Simulation summary

Within DFT (r2SCAN), hcp Ru (10-13)[1-210] symmetric tilt grain boundary containing Nb (replacing Ru at the most compressed boundary site, coverage of one solute atom per 0.67 nm²) (remark: this method missed its lab check) is found to have a segregation energy from a substitutional site in bulk Ru (negative if bound) of 0.11 eV.